Within PBEsol+DMFT at 600 K, paramagnetic, MgMnVTe3 (P-6m2) (double counting: following, kelvin: 600) is found to have a gap of the paramagnet by DMFT of 0.3 eV, a paramagnet's largest lasting local moment along one axis by DMFT of 4.8 μB and a largest instantaneous local moment along one axis by DMFT of 4.79 μB. Co(BF₄)F (C2/c, no. 15) (double counting: following, kelvin: 600) was studied in PBEsol+DMFT at 600 K, paramagnetic, where its gap of the paramagnet by DMFT equals 6.0 eV, its paramagnet's largest lasting local moment along one axis by DMFT equals 2.9 μB and its largest instantaneous local moment along one axis by DMFT equals 2.95 μB. CrCl2 (Pnnm) (double counting: following, kelvin: 600) was studied in PBEsol+DMFT at 600 K, paramagnetic, where its gap of the paramagnet by DMFT equals 1.6 eV and its paramagnet's largest lasting local moment along one axis by DMFT equals 3.9 μB. beta-Co2As2O7 (C2/m) (double counting: following, kelvin: 600) was studied in PBEsol+DMFT at 600 K, paramagnetic, where its gap of the paramagnet by DMFT equals 3.0 eV, its paramagnet's largest lasting local moment along one axis by DMFT equals 2.9 μB and its largest instantaneous local moment along one axis by DMFT equals 2.93 μB.